Compound & Space group & Case & Method & Remark & A$_{iso}$(²⁹Si) [MHz] & Axial component b of the ²⁹Si hyperfine tensor (A∥ = a + 2b) [MHz] \\
\hline
diamond cubic Si & - & rhodium in an interstitial position, charge 0, spin 1/2, about C2v symmetry, nucleus: Si with 4 Si at 2.35 to 2.36 Å, 4.44 Å from the atom with the most spin, mean of 4 alike & HSE & sensitive to the k-mesh; the isotropic part lacks core polarization & -12.7 & -1.80 \\
β-Si$_3$N$_4$ & - & nitrogen vacancy defect paired with hydrogen in an interstitial position, charge +1, spin 1/2, on the N site with 3 Si at a mean 1.73 Å, about Cs symmetry, nucleus: Si with 3 N at 1.69 to 1.71 Å, 3.1 Å from the atom with the most spin & DD-PBE0 on HSE06 geometries & this charge is never the stable one; the isotropic part lacks core polarization & -214 & -19.5 \\
α-quartz SiO2 & P3221 & Sc on Si's site, charge 0, spin 1/2, about C1 symmetry, nucleus: Si with 4 O at 1.60 to 1.63 Å, 3.47 Å from the atom with the most spin & HSE & HSE06, which gave the structure, may spread the hole too far; the isotropic part lacks core polarization & 3.08 & -0.43 \\
4H-SiC & - & boron in an interstitial position, 4H polytype, charge +2, spin 1/2, about C3v symmetry, nucleus: Si with 4 C at 1.88 to 1.91 Å, 3.93 Å from the atom with the most spin, mean of 3 alike & DD-PBE0 on HSE06 geometries & the isotropic part lacks core polarization & -7.16 & -0.37 \\